Calculated properties

DFT (r2SCAN) gives a (100) slab of orthorhombic intermetallic CaPdCd (Pnma, No. 62) (slab thickness = 10.8 Å) a calculated VBM–CBM gap of 0.00 eV.